Calculated properties

compound	symmetry	system	theory	result
Ga2PSb	P3m1	-	PBE	density of states within about 0.2 eV of the Fermi energy 0.040 states/eV per atom
yttrium phosphide (001) surface	Fm-3m	22.4 Å thick layer	PBEsol	density of states within about 0.2 eV of the Fermi energy 0.106 states/eV per atom
NbSSe	P63mc	-	PBE+D3(BJ)	density of states within about 0.2 eV of the Fermi energy 0.905 states/eV per atom
C54 titanium disilicide (100) surface	-	4.8 Å thick layer	optB88-vdW	density of states within about 0.2 eV of the Fermi energy 0.643 states/eV per atom
TaWMo intermetallic	-	(010)-oriented slab, slab thickness of about 14 Å, indexed in the ordered cell, Mo atoms nearest the surface replaced with Re	PBEsol	density of states within about 0.2 eV of the Fermi energy 0.587 states/eV per atom
Ca2AgGe	Amm2	(010) surface, 3.9 Å film	PBE	density of states within about 0.2 eV of the Fermi energy 0.623 states/eV per atom
MgCd intermetallic	Pmma	(110) surface plane, 4.1 Å thick layer	PBEsol	density of states within about 0.2 eV of the Fermi energy 0.503 states/eV per atom
iron	-	(001)-oriented slab, around 7 angstroms thick, outermost iron swapped out for titanium	PBE	density of states within about 0.2 eV of the Fermi energy 1.156 states/eV per atom; spin polarization ratio near the Fermi energy 14.39 %; largest local spin magnetic moment μ_spin 2.748 Bohr magnetons
TiCoCuAl intermetallic	P4mm	(110) surface plane, 7.9 Å thick layer	r²SCAN+rVV10	density of states within about 0.2 eV of the Fermi energy 0.618 states/eV per atom
Mg3Cd intermetallic	Pm-3m	(111) surface plane, 7.6 Å thick layer	PBEsol	density of states within about 0.2 eV of the Fermi energy 0.561 states/eV per atom
TaNbAl6	C2/m	(010) surface, 7.7 Å film	PBE	density of states within about 0.2 eV of the Fermi energy 0.587 states/eV per atom
MoReS4 (molybdenum rhenium sulfide)	Pm	two-dimensional crystal, 2 monolayers	LDA	density of states within about 0.2 eV of the Fermi energy 0.478 states/eV per atom
ZrTi3N4 (zirconium titanium nitride)	C2/m	(010) surface plane, 6.1 Å thick layer	PBEsol	density of states within about 0.2 eV of the Fermi energy 0.477 states/eV per atom
3R-NbSe2	R3m	sheet, 1 layer	LDA	density of states within about 0.2 eV of the Fermi energy 0.865 states/eV per atom
cubic titanium carbide (001) surface	-	12.9 Å thick layer	LDA	density of states within about 0.2 eV of the Fermi energy 0.144 states/eV per atom
ZrCuInBi	P4/nmm	(100) surface, 6.3 Å film	WC	density of states within about 0.2 eV of the Fermi energy 0.618 states/eV per atom